Relaxed structures from a DFT study of these cases:
- the reaction Y* + Hdmae(g) → Y(dmae)* + H* (on O) (dmae = 2-dimethylaminoethoxide) at a top Y atom (originally bonded to 5 O) on bare bixbyite Y2O3(111)
- a top Y atom (originally bonded to 5 O) carrying 1 dmae (the surface has 1 H on its O atoms; dmae = 2-dimethylaminoethoxide) on bare bixbyite Y2O3(111)

They can include metastable forms and reference structures, such as a clean host or a free molecule. Learned potentials proposed many of the starting structures, and made any amorphous part.

A slab (C4H11NO73Y48), relaxed in r2SCAN+rVV10 with the first 40 atoms held:
137
Lattice="14.9658 0 0 -7.4829 12.9608 0 0 0 27.5" pbc="T T F"
O -0.028 6.558 6
O -1.793 9.699 6
O 1.81 9.658 6
O 3.585 6.307 6.317
O -3.818 6.697 6.316
O 0.222 12.912 6.317
O 9.199 3.11 6.449
O 7.665 6.412 6.45
O 10.955 0.029 6.457
O 5.573 3.434 6.451
O 2.027 3.454 6.459
O 9.457 9.473 6.458
Y -0.003 8.639 6.75
Y 7.278 2.026 6.811
Y 9.565 5.29 6.811
Y 5.596 5.64 6.811
Y -1.866 5.791 6.893
Y 3.394 8.45 6.894
Y -1.538 11.675 6.894
Y 11.103 2.109 7.04
Y 3.754 2.286 7.041
Y 1.62 5.534 7.039
Y 7.582 8.562 7.041
Y -3.504 8.785 7.039
Y 1.873 11.597 7.039
Y 0.318 2.337 7.259
Y -5.621 11.512 7.259
Y 5.294 12.068 7.259
O 1.976 0.774 7.368
O 13.301 1.325 7.368
O 7.161 10.857 7.368
O 5.379 0.816 7.641
O 11.563 4.25 7.64
O 5.496 7.889 7.642
O -0.355 4.382 7.806
O 3.86 10.463 7.805
O -3.515 11.071 7.805
O -1.696 7.598 8.076
O 1.743 7.694 8.076
O -0.058 10.624 8.076
O 7.52 2.315 8.961
O 5.669 5.285 8.974
O 9.207 5.417 8.972
O 11.009 1.905 9.204
O 3.619 2.479 9.211
O 7.817 8.576 9.213
O 2.045 12.129 9.34
O 1.995 5.132 9.361
O -4.051 8.66 9.361
O -5.806 11.648 9.444
O 5.515 12.146 9.437
O 0.277 2.099 9.452
Y 2.142 0.881 9.819
Y 5.6 1.322 9.832
Y 11.003 4.159 9.818
Y 5.848 7.443 9.798
Y 7.173 10.667 9.812
Y 13.114 1.388 9.883
Y -0.01 4.314 10.019
Y 7.483 4.322 10.023
Y -3.735 10.803 10.017
Y 3.733 10.821 10.019
Y 9.09 1.206 10.155
Y 3.944 4.472 10.206
Y 1.825 7.236 10.203
Y 9.386 7.299 10.219
Y -2.139 7.766 10.199
Y 0.308 10.944 10.21
O -0.294 6.528 10.604
O 2.01 9.448 10.618
O -1.692 9.949 10.584
O 12.95 3.487 10.703
O 5.451 9.452 10.677
O -3.45 12.948 10.691
O 7.17 0.051 10.825
O 11.339 6.157 10.821
O 3.963 6.738 10.822
O 5.733 3.247 11.03
O 9.266 3.415 11.046
O 7.403 6.37 11.058
O 13.17 0.858 12.027
O 1.687 1.05 11.957
O 7.494 10.99 11.966
O 9.531 0.837 12.202
O 0.347 4.254 12.236
O -3.967 10.542 12.239
O 3.695 11.122 12.265
O 3.389 4.379 12.38
O 9.578 7.831 12.393
O 0.32 10.683 12.608
O 1.663 7.318 12.693
O -1.983 7.865 12.673
Y -0.325 6.302 12.781
Y 2.196 9.542 12.801
Y -1.842 10.099 12.767
Y 5.603 9.923 12.906
Y -1.645 3.085 12.991
Y 11.21 6.353 12.989
Y 3.852 6.502 12.987
Y -3.93 12.818 13.003
Y 7.567 0.022 13.118
Y 1.867 2.862 13.145
Y 9.022 9.939 13.121
Y 0.044 0.055 13.173
Y 11.313 0.206 13.245
Y 5.4 3.324 13.191
Y 7.687 6.609 13.217
Y 9.34 2.991 13.287
O 7.262 2.197 13.493
O -2.035 5.176 13.587
O 9.386 5.225 13.616
O 5.768 5.51 13.584
O 4.043 8.583 13.57
O -1.917 12.138 13.574
O 3.799 1.945 13.734
O 11.382 2.351 13.709
O 7.256 8.701 13.722
O 0.027 2.063 14.035
O -5.709 11.918 14.012
O 5.681 11.898 14.262
O 1.943 12.796 14.638
H 5.805 11.748 15.204
N 9.125 2.632 15.939
H 7.178 3.402 15.867
C 9.457 0.101 16.012
H 7.622 1.204 16.036
H 8.464 4.621 15.967
H 11.179 2.276 16.244
H 10.718 3.963 16.195
C 8.137 3.644 16.326
H 10.495 0.221 16.37
C 8.641 1.323 16.42
C 10.41 2.979 16.552
H 1.561 12.22 16.593
H 8.009 3.682 17.419
H 8.577 1.345 17.523
H 10.332 2.999 17.651

A slab (C4H11NO73Y48), relaxed in r2SCAN+rVV10 with the first 40 atoms held:
137
Lattice="14.9658 0 0 -7.4829 12.9608 0 0 0 27.5" pbc="T T F"
O -0.028 6.558 6
O -1.793 9.699 6
O 1.81 9.658 6
O 3.585 6.307 6.317
O -3.818 6.697 6.316
O 0.222 12.912 6.317
O 9.199 3.11 6.449
O 7.665 6.412 6.45
O 10.955 0.029 6.457
O 5.573 3.434 6.451
O 2.027 3.454 6.459
O 9.457 9.473 6.458
Y -0.003 8.639 6.75
Y 7.278 2.026 6.811
Y 9.565 5.29 6.811
Y 5.596 5.64 6.811
Y -1.866 5.791 6.893
Y 3.394 8.45 6.894
Y -1.538 11.675 6.894
Y 11.103 2.109 7.04
Y 3.754 2.286 7.041
Y 1.62 5.534 7.039
Y 7.582 8.562 7.041
Y -3.504 8.785 7.039
Y 1.873 11.597 7.039
Y 0.318 2.337 7.259
Y -5.621 11.512 7.259
Y 5.294 12.068 7.259
O 1.976 0.774 7.368
O 13.301 1.325 7.368
O 7.161 10.857 7.368
O 5.379 0.816 7.641
O 11.563 4.25 7.64
O 5.496 7.889 7.642
O -0.355 4.382 7.806
O 3.86 10.463 7.805
O -3.515 11.071 7.805
O -1.696 7.598 8.076
O 1.743 7.694 8.076
O -0.058 10.624 8.076
O 7.52 2.313 8.964
O 5.674 5.286 8.975
O 9.204 5.421 8.969
O 11.01 1.912 9.201
O 3.618 2.478 9.216
O 7.82 8.575 9.209
O 2.044 12.125 9.335
O 0.277 2.108 9.446
O 1.999 5.124 9.364
O -4.049 8.661 9.363
O -5.807 11.656 9.443
O 5.514 12.156 9.443
Y 2.132 0.884 9.832
Y 5.604 1.316 9.834
Y 10.988 4.167 9.806
Y 5.848 7.458 9.806
Y 7.167 10.66 9.812
Y 13.115 1.396 9.861
Y 0.001 4.312 10.012
Y 7.488 4.32 10.025
Y -3.741 10.803 10.02
Y 3.733 10.81 10.027
Y 9.102 1.197 10.169
Y 3.96 4.474 10.196
Y 1.829 7.234 10.205
Y 9.382 7.302 10.218
Y -2.138 7.767 10.199
Y 0.311 10.94 10.208
O -0.292 6.51 10.612
O 1.999 9.433 10.611
O -1.697 9.948 10.582
O -2.025 3.52 10.686
O 5.455 9.465 10.68
O -3.465 12.956 10.705
O 7.174 0.048 10.826
O 11.337 6.159 10.819
O 3.964 6.733 10.822
O 5.738 3.243 11.036
O 9.272 3.416 11.047
O 7.403 6.371 11.056
O 13.247 0.969 12.005
O 1.651 1.101 11.982
O 7.546 10.967 11.951
O 9.564 0.84 12.206
O -3.964 10.541 12.244
O 3.633 11.115 12.243
O 0.325 4.197 12.272
O 3.393 4.367 12.374
O 9.587 7.828 12.391
O 0.312 10.673 12.601
O 1.663 7.288 12.69
O -1.973 7.859 12.677
Y -0.329 6.299 12.781
Y 2.192 9.539 12.802
Y -1.839 10.101 12.769
Y -1.706 3.113 12.905
Y 11.196 6.355 12.984
Y 3.865 6.521 12.988
Y 5.597 9.986 12.994
Y -3.931 12.808 13.009
Y 7.599 0.009 13.114
Y 1.948 2.884 13.11
Y 9.035 9.914 13.146
Y 5.44 3.318 13.2
Y 7.685 6.605 13.216
Y 7.448 12.866 13.165
Y 11.404 0.14 13.295
Y 9.37 2.953 13.286
O 7.287 2.189 13.5
O -2.047 5.169 13.583
O 9.384 5.212 13.597
O 5.769 5.498 13.586
O 4.025 8.582 13.584
O -1.916 12.142 13.571
O 11.427 2.341 13.731
O 7.271 8.687 13.722
O 3.813 1.953 13.752
O -5.702 11.917 14.011
O 5.693 11.928 14.038
O 0.032 2.087 14.261
O 1.922 12.78 14.625
H -0.133 2.004 15.204
C 9.182 0.074 15.983
N 9.332 2.625 15.952
H 11.217 3.537 15.951
H 9.85 4.654 16.049
H 7.291 2.132 16.131
H 7.649 3.857 16.111
H 8.102 0.121 16.208
H 10.915 1.307 16.193
C 10.235 3.695 16.397
C 9.858 1.348 16.476
C 7.992 2.888 16.48
H 2.096 12.221 16.612
H 10.319 3.711 17.495
H 9.814 1.368 17.58
H 7.993 2.911 17.582

A slab (C4H11NO73Y48), relaxed in r2SCAN+rVV10 with the first 40 atoms held:
137
Lattice="14.9658 0 0 -7.4829 12.9608 0 0 0 27.5" pbc="T T F"
O -0.028 6.558 6
O -1.793 9.699 6
O 1.81 9.658 6
O 3.585 6.307 6.317
O -3.818 6.697 6.316
O 0.222 12.912 6.317
O 9.199 3.11 6.449
O 7.665 6.412 6.45
O 10.955 0.029 6.457
O 5.573 3.434 6.451
O 2.027 3.454 6.459
O 9.457 9.473 6.458
Y -0.003 8.639 6.75
Y 7.278 2.026 6.811
Y 9.565 5.29 6.811
Y 5.596 5.64 6.811
Y -1.866 5.791 6.893
Y 3.394 8.45 6.894
Y -1.538 11.675 6.894
Y 11.103 2.109 7.04
Y 3.754 2.286 7.041
Y 1.62 5.534 7.039
Y 7.582 8.562 7.041
Y -3.504 8.785 7.039
Y 1.873 11.597 7.039
Y 0.318 2.337 7.259
Y -5.621 11.512 7.259
Y 5.294 12.068 7.259
O 1.976 0.774 7.368
O 13.301 1.325 7.368
O 7.161 10.857 7.368
O 5.379 0.816 7.641
O 11.563 4.25 7.64
O 5.496 7.889 7.642
O -0.355 4.382 7.806
O 3.86 10.463 7.805
O -3.515 11.071 7.805
O -1.696 7.598 8.076
O 1.743 7.694 8.076
O -0.058 10.624 8.076
O 7.538 2.303 8.969
O 5.669 5.285 8.975
O 9.207 5.417 8.971
O 11.005 1.919 9.206
O 3.624 2.474 9.215
O 7.818 8.573 9.214
O 2.046 12.13 9.348
O 2 5.129 9.352
O -4.051 8.654 9.361
O -5.802 11.646 9.44
O 5.51 12.153 9.445
O 0.274 2.102 9.452
Y 2.137 0.874 9.836
Y 5.605 1.314 9.833
Y 11 4.171 9.805
Y 5.845 7.458 9.808
Y 7.171 10.666 9.83
Y 13.103 1.392 9.878
Y 0.001 4.318 9.997
Y 7.475 4.325 10.01
Y -3.742 10.8 10.018
Y 3.736 10.8 10.019
Y 9.113 1.2 10.186
Y 3.946 4.469 10.205
Y 1.827 7.231 10.203
Y 9.38 7.301 10.223
Y -2.141 7.765 10.197
Y 0.312 10.935 10.209
O -0.296 6.522 10.606
O 1.993 9.432 10.61
O -1.693 9.943 10.587
O -2.01 3.515 10.676
O 5.447 9.462 10.679
O -3.44 12.94 10.689
O 7.201 0.055 10.848
O 11.337 6.156 10.822
O 3.959 6.732 10.823
O 5.738 3.242 11.029
O 9.263 3.435 11.068
O 7.402 6.364 11.06
O 1.681 1.03 11.964
O 13.092 0.974 12.041
O 7.527 10.976 11.962
O 0.341 4.237 12.228
O -3.966 10.532 12.242
O 3.617 11.114 12.24
O 9.597 0.926 12.258
O 3.387 4.365 12.379
O 9.582 7.809 12.4
O 0.311 10.678 12.606
O 1.652 7.292 12.689
O -1.984 7.85 12.688
Y -0.332 6.298 12.779
Y 2.183 9.519 12.803
Y -1.85 10.095 12.771
Y -1.538 3.095 12.912
Y 11.202 6.344 12.987
Y 3.855 6.507 12.99
Y 5.61 9.976 12.993
Y -3.951 12.804 13.006
Y 1.873 2.824 13.145
Y 9.02 9.929 13.139
Y 0.095 12.953 13.113
Y 5.374 3.324 13.184
Y 7.683 6.605 13.222
Y 11.4 0.043 13.305
Y 9.255 2.975 13.258
Y 7.442 12.944 13.283
O 7.254 2.197 13.495
O -2.05 5.133 13.585
O 9.39 5.191 13.642
O 5.765 5.497 13.587
O 4.018 8.579 13.574
O -1.909 12.14 13.571
O 3.8 1.931 13.746
O 7.266 8.676 13.724
O 0.021 2.073 14.042
O 11.428 2.382 13.965
O -5.702 11.904 14.029
O 5.659 11.897 14.063
O 1.936 12.731 14.635
H 11.517 2.74 14.854
H 7.16 3.336 15.795
H 7.499 1.116 15.924
N 9.056 2.483 16.031
C 1.815 12.903 16.018
H 8.471 4.499 16.064
C 8.482 1.174 16.405
C 8.075 3.525 16.356
H 10.671 3.724 16.529
H 1.299 12.049 16.491
H 2.806 12.943 16.502
H 11.02 1.98 16.633
C 10.266 2.748 16.809
H 7.84 3.534 17.431
H 8.31 1.152 17.497
H 10.054 2.767 17.89

A slab (C4H11NO73Y48), relaxed in r2SCAN+rVV10 with the first 40 atoms held:
137
Lattice="14.9658 0 0 -7.4829 12.9608 0 0 0 27.5" pbc="T T F"
O -0.028 6.558 6
O -1.793 9.699 6
O 1.81 9.658 6
O 3.585 6.307 6.317
O -3.818 6.697 6.316
O 0.222 12.912 6.317
O 9.199 3.11 6.449
O 7.665 6.412 6.45
O 10.955 0.029 6.457
O 5.573 3.434 6.451
O 2.027 3.454 6.459
O 9.457 9.473 6.458
Y -0.003 8.639 6.75
Y 7.278 2.026 6.811
Y 9.565 5.29 6.811
Y 5.596 5.64 6.811
Y -1.866 5.791 6.893
Y 3.394 8.45 6.894
Y -1.538 11.675 6.894
Y 11.103 2.109 7.04
Y 3.754 2.286 7.041
Y 1.62 5.534 7.039
Y 7.582 8.562 7.041
Y -3.504 8.785 7.039
Y 1.873 11.597 7.039
Y 0.318 2.337 7.259
Y -5.621 11.512 7.259
Y 5.294 12.068 7.259
O 1.976 0.774 7.368
O 13.301 1.325 7.368
O 7.161 10.857 7.368
O 5.379 0.816 7.641
O 11.563 4.25 7.64
O 5.496 7.889 7.642
O -0.355 4.382 7.806
O 3.86 10.463 7.805
O -3.515 11.071 7.805
O -1.696 7.598 8.076
O 1.743 7.694 8.076
O -0.058 10.624 8.076
O 7.536 2.305 8.968
O 5.669 5.286 8.975
O 9.207 5.418 8.971
O 11.006 1.919 9.204
O 3.624 2.474 9.215
O 7.817 8.574 9.214
O 2.046 12.129 9.346
O 2 5.128 9.352
O -4.051 8.654 9.361
O -5.802 11.646 9.44
O 5.51 12.153 9.446
O 0.273 2.101 9.452
Y 2.137 0.874 9.836
Y 5.605 1.315 9.834
Y 11.001 4.171 9.805
Y 5.843 7.458 9.808
Y 7.17 10.666 9.83
Y 13.103 1.392 9.879
Y 0.001 4.317 9.997
Y 7.476 4.325 10.011
Y -3.741 10.8 10.018
Y 3.735 10.802 10.021
Y 9.114 1.2 10.181
Y 3.947 4.468 10.205
Y 1.827 7.228 10.201
Y 9.379 7.301 10.222
Y -2.141 7.765 10.197
Y 0.312 10.935 10.208
O -0.297 6.522 10.606
O 1.994 9.43 10.608
O -1.692 9.943 10.588
O -2.009 3.514 10.677
O 5.445 9.463 10.68
O -3.44 12.94 10.688
O 7.202 0.054 10.846
O 11.337 6.156 10.822
O 3.959 6.731 10.825
O 5.737 3.243 11.029
O 9.266 3.435 11.064
O 7.399 6.365 11.06
O 1.682 1.03 11.964
O 13.089 0.974 12.044
O 7.527 10.976 11.962
O 9.61 0.922 12.246
O 0.343 4.237 12.229
O -3.966 10.531 12.242
O 3.612 11.114 12.247
O 3.389 4.363 12.38
O 9.582 7.81 12.4
O 0.314 10.675 12.609
O 1.652 7.288 12.689
O -1.986 7.849 12.688
Y -0.334 6.297 12.779
Y 2.182 9.512 12.799
Y -1.849 10.095 12.771
Y -1.535 3.095 12.913
Y 11.199 6.343 12.986
Y 3.855 6.504 12.991
Y 5.609 9.976 12.994
Y -3.95 12.803 13.005
Y 1.876 2.823 13.145
Y 9.02 9.929 13.138
Y 0.096 12.956 13.11
Y 5.378 3.323 13.186
Y 7.681 6.606 13.221
Y 11.403 0.049 13.307
Y 9.259 2.971 13.257
Y 7.444 12.944 13.284
O 7.259 2.195 13.468
O -2.052 5.132 13.584
O 9.381 5.19 13.638
O 5.766 5.496 13.593
O 4.018 8.576 13.574
O -1.909 12.139 13.568
O 3.803 1.93 13.747
O 7.266 8.678 13.725
O 0.024 2.073 14.042
O 11.434 2.379 13.968
O -5.702 11.904 14.029
O 5.66 11.897 14.062
O 1.901 12.819 14.644
H 11.507 2.732 14.859
C 9.09 0.04 15.999
H 7.14 2.016 15.976
N 9.17 2.594 16.035
H 7.424 3.753 16.04
H 7.998 0.03 16.176
H 9.628 4.637 16.169
H 10.762 1.298 16.419
C 7.766 2.787 16.418
H 11.009 3.567 16.449
C 9.679 1.32 16.586
C 9.938 3.697 16.626
H 2.01 12.181 16.616
H 7.652 2.778 17.513
H 9.522 1.308 17.679
H 9.793 3.747 17.716

A slab (C4H11NO73Y48), relaxed in r2SCAN+rVV10 with the first 40 atoms held:
137
Lattice="14.9658 0 0 -7.4829 12.9608 0 0 0 27.5" pbc="T T F"
O -0.028 6.558 6
O -1.793 9.699 6
O 1.81 9.658 6
O 3.585 6.307 6.317
O -3.818 6.697 6.316
O 0.222 12.912 6.317
O 9.199 3.11 6.449
O 7.665 6.412 6.45
O 10.955 0.029 6.457
O 5.573 3.434 6.451
O 2.027 3.454 6.459
O 9.457 9.473 6.458
Y -0.003 8.639 6.75
Y 7.278 2.026 6.811
Y 9.565 5.29 6.811
Y 5.596 5.64 6.811
Y -1.866 5.791 6.893
Y 3.394 8.45 6.894
Y -1.538 11.675 6.894
Y 11.103 2.109 7.04
Y 3.754 2.286 7.041
Y 1.62 5.534 7.039
Y 7.582 8.562 7.041
Y -3.504 8.785 7.039
Y 1.873 11.597 7.039
Y 0.318 2.337 7.259
Y -5.621 11.512 7.259
Y 5.294 12.068 7.259
O 1.976 0.774 7.368
O 13.301 1.325 7.368
O 7.161 10.857 7.368
O 5.379 0.816 7.641
O 11.563 4.25 7.64
O 5.496 7.889 7.642
O -0.355 4.382 7.806
O 3.86 10.463 7.805
O -3.515 11.071 7.805
O -1.696 7.598 8.076
O 1.743 7.694 8.076
O -0.058 10.624 8.076
O 7.553 2.282 8.981
O 5.666 5.274 8.976
O 9.203 5.404 8.97
O 11.001 1.912 9.214
O 3.63 2.479 9.219
O 7.819 8.57 9.207
O -4.058 8.651 9.349
O 1.996 5.139 9.37
O -5.806 11.655 9.436
O 2.043 12.138 9.362
O 5.515 12.155 9.441
O 0.273 2.107 9.454
Y 2.138 0.88 9.836
Y 5.606 1.316 9.839
Y 10.999 4.165 9.803
Y 5.845 7.451 9.804
Y 7.172 10.665 9.823
Y 13.105 1.39 9.88
Y -0.001 4.327 10.006
Y 7.475 4.317 10.007
Y -3.752 10.798 10.01
Y 3.734 10.777 10.002
Y 9.118 1.193 10.236
Y 3.939 4.476 10.222
Y 1.825 7.266 10.226
Y 9.377 7.299 10.211
Y -2.144 7.764 10.187
Y 0.303 10.927 10.21
O -0.293 6.532 10.617
O 1.996 9.458 10.64
O -1.72 9.937 10.561
O -2.017 3.511 10.693
O 5.465 9.45 10.666
O -3.439 12.942 10.688
O 11.335 6.154 10.808
O 3.955 6.741 10.831
O 7.203 0.067 10.886
O 7.401 6.358 11.048
O 5.748 3.237 11.051
O 9.267 3.414 11.07
O 1.681 1.041 11.965
O 13.078 0.974 12.049
O 7.539 10.982 11.954
O 0.32 4.239 12.245
O -3.981 10.544 12.231
O 3.698 11.123 12.174
O 9.569 0.909 12.374
O 3.38 4.378 12.395
O 9.581 7.829 12.378
O 0.237 10.659 12.513
O 1.636 7.34 12.728
O -1.996 7.847 12.681
Y -1.876 10.082 12.75
Y -0.33 6.313 12.789
Y -1.564 3.098 12.938
Y 2.192 9.659 12.885
Y 11.197 6.362 12.966
Y 3.828 6.542 12.999
Y 5.628 9.969 12.973
Y -3.95 12.81 13.004
Y 1.869 2.835 13.148
Y 9.023 9.935 13.137
Y 0.084 12.893 13.121
Y 5.385 3.328 13.207
Y 7.672 6.613 13.204
Y 9.249 2.999 13.275
Y 3.951 12.95 13.291
Y 7.454 12.947 13.279
O 7.272 2.181 13.584
O -2.072 5.136 13.591
O 9.382 5.222 13.593
O 5.755 5.512 13.589
O 4.015 8.615 13.576
O -1.92 12.122 13.586
O 3.8 1.938 13.746
O 7.276 8.68 13.725
O 0.009 2.077 14.046
O -5.698 11.914 14.03
O 11.403 2.295 14.109
O 5.687 11.883 14.068
O 2.023 11.839 14.371
H 2.003 11.652 15.313
C 11.702 2.457 15.489
H 12.715 2.864 15.638
H 10.879 4.404 15.764
N 9.327 3.038 15.879
H 9.554 0.941 15.953
H 11.708 1.477 15.994
H 8.705 5.024 16.012
H 7.403 3.826 16.128
H 7.917 1.544 16.225
C 10.722 3.398 16.163
C 8.972 1.731 16.43
C 8.428 4.054 16.425
H 10.914 3.42 17.25
H 9.143 1.688 17.516
H 8.481 4.092 17.523
